[PET-OMat-S (machine-learned potential)] AlBAsSb [Pmm2]: softest optical mode frequency at q = 0 (negative if unstable) = 96.10 cm⁻¹
[CHGNet 0.3.0 (machine-learned potential)] TaNbO4 [Cmmm]: softest optical mode frequency at q = 0 (negative if unstable) = 43.71 cm⁻¹
[PET-OMat-S (machine-learned potential)] TiVMnCu [P4mm]: softest optical mode frequency at q = 0 (negative if unstable) = 153.4 cm⁻¹
[Stillinger-Weber (force field)] WS2, ultrathin sheet, uniaxial strain εyy = +2%, y in-plane and ⊥ shortest lattice vector: softest optical mode frequency at q = 0 (negative if unstable) = 275.6 cm⁻¹